r2SCAN+rVV10 run on P21/c monoclinic phase of ZrO2 with Ce dopants occupying 6.25% of cation sites, film constrained in plane to the (001) net of the polar phase, biaxially strained by -2%, own lowest-energy orientation, alloy modeled by one Zr30Ce2O64 SQS finished: mean Born effective charge on Ce atoms = 5.59 e, mean Born effective charge on Zr atoms = 5.35 e, mean Born effective charge on O atoms = -2.68 e
r2SCAN+rVV10 run on tetragonal (P42/nmc) HfO2 with Ce on 6.25% of the cation sites, the dopants occupying adjacent cation planes in turn, normal to the c axis of the polar phase, fully relaxed Hf30Ce2O64 supercell finished: mean Born effective charge on Ce atoms = 5.32 e, mean Born effective charge on Hf atoms = 5.31 e, mean Born effective charge on O atoms = -2.65 e
r2SCAN+rVV10 run on t-phase Hf0.5Zr0.5O2 (space group P42/nmc) with 6.25 cation% Ce, film constrained in plane to the (111) net of the polar phase, biaxially strained by 0%, own lowest-energy orientation, alloy modeled by one Hf15Zr15Ce2O64 SQS finished: mean Born effective charge on Ce atoms = 5.38 e, mean Born effective charge on Hf atoms = 5.35 e, mean Born effective charge on Zr atoms = 5.43 e, mean Born effective charge on O atoms = -2.69 e